First-principles data

ThHf<sub>2</sub>Fe<sub>9</sub> (10-11) (space group R-3m)
functional: r2SCAN
surface energy: 2.3 J/m2